formula & symmetry & case & method & remark & maximum local spin moment [Bohr magnetons] \\
\hline
titanite-type CaGe2O5 & C2/c & Re substituting for Ca, 16.7% Re & DFT (r2SCAN) & doubtful: the result may have an error that comes from the set-up or the analysis & 1.813 \\
Hf$_{2}$Co$_{4}$Ga$_{3}$ & C2/m, #12 & (010) slab, 6.4 Å film & TASK & doubtful & 1.179 \\